First-principles data

hexagonal ordered Si0.5Ge0.5 (No. 187), +2% axial strain in the [11-20] direction | PET-OMat-S (machine-learned potential) | E_strain: 3.304 meV atom⁻¹ | σ (uniaxial, tension positive): 2.450 GPa
SnGe3Te4 (C2/m), -2.4% uniaxial strain along [100] | DFT (PBEsol) | E_strain: 3.209 meV atom⁻¹ | σ (uniaxial, tension positive): -1.471 GPa